PET-OMAD-S (machine-learned potential) run on anatase TiO2 (space group I41/amd), -1.5% biaxial strain in the (100) plane finished: E_strain = 5.297 meV/atom, average in-plane stress (tensile positive) = -5.171 GPa
vdW-DF-cx run on zinc-blende gallium arsenide, -1% uniaxial strain along [111] finished: E_strain = 0.894 meV/atom, uniaxial stress σ (positive in tension) = -1.178 GPa
PET-OMat-S (machine-learned potential) run on Ir2TlPb2 (space group P-3m1), +2.4% uniaxial strain along [0001] finished: E_strain = 1.361 meV/atom, uniaxial stress σ (positive in tension) = 0.831 GPa
PET-OMat-S+D3(BJ) (machine-learned potential) run on Al3NO3 (space group R-3m), -1% uniaxial strain along [0001] finished: E_strain = 1.243 meV/atom, uniaxial stress σ (positive in tension) = -4.361 GPa
r²SCAN run on δ-MoN (space group P63mc), -4.5% uniaxial strain along [0001] finished: E_strain = 37.39 meV/atom, uniaxial stress σ (positive in tension) = -24.51 GPa
PBE run on InGa2PAs2 (space group P3m1), +1% uniaxial strain along [11-20] finished: E_strain = 0.600 meV/atom, uniaxial stress σ (positive in tension) = 0.827 GPa
PET-OMAD-S (machine-learned potential) run on B2 AuCd (space group Pm-3m), +1% biaxial strain in the (110) plane finished: E_strain = 1.586 meV/atom, average in-plane stress (tensile positive) = 1.353 GPa
PBE run on ordered CdSe0.25Te0.75 (space group P3m1), -2% biaxial strain in the (0001) plane finished: E_strain = 5.969 meV/atom, average in-plane stress (tensile positive) = -1.383 GPa
r²SCAN+D3(BJ) run on Al2PAs (space group R3m), +1% biaxial strain in the (0001) plane finished: E_strain = 2.442 meV/atom, average in-plane stress (tensile positive) = 1.850 GPa
Stillinger-Weber (force field) run on ordered W0.5Mo0.5Te2, nanosheet, +1.5% uniaxial strain in its plane, at right angles to a shortest lattice vector, other dimensions held finished: E_strain = 2.190 meV/atom, in-plane uniaxial stress (+ tensile, − compressive) = 1.260 N/m
GFN1-xTB (tight binding) run on GeSi2N4 (space group Imma), -0.8% biaxial strain in the (001) plane finished: E_strain = 1.665 meV/atom, average in-plane stress (tensile positive) = -3.587 GPa
PBE run on Sc3InN4 (space group C2/m), -3% biaxial strain in the (001) plane, other dimensions held (remark: doubtful) finished: E_strain = 34.42 meV/atom
MACE-MPA-0+D3(BJ) (machine-learned potential) run on HfZrTiSiO8 (space group P2), -2% biaxial strain in the (100) plane finished: E_strain = 6.785 meV/atom, average in-plane stress (tensile positive) = -4.508 GPa
PET-OMat-S (machine-learned potential) run on Y2Ni2BiSb (space group R3m), +1.5% biaxial strain in the (0001) plane finished: E_strain = 4.796 meV/atom, average in-plane stress (tensile positive) = 2.292 GPa
Tersoff (force field) run on silica (SiO2) (space group P6_422), +4.5% uniaxial strain along [1-100], other dimensions held finished: E_strain = 13.77 meV/atom, uniaxial stress σ (positive in tension) = 6.850 GPa
PET-OMAD-S (machine-learned potential) run on In2Ga3AlAs6 (space group P1), +2.4% biaxial strain in the (001) plane, other dimensions held finished: E_strain = 12.10 meV/atom, average in-plane stress (tensile positive) = 3.155 GPa